When interstitial Al in alpha-As2Se3 is calculated with r2SCAN+rVV10, the Al–Se nearest-neighbour bond length for charge -1 is 2.34 angstrom.